C14 Laves phase TaV2: theory against experiment

### Band gap
| source | value | notes |
|---|---|---|
| DFT-HSE06 | 0.00 eV | calculated |
| DFT-PBEsol | 0.00 eV | calculated |
| DFT-PBE | 0.00 eV | calculated |
| DFT-r2SCAN | 0.00 eV | calculated |
| BEEF-vdW | 0.00 eV | calculated |
| lab | 0 eV | C14, a metal, no gap |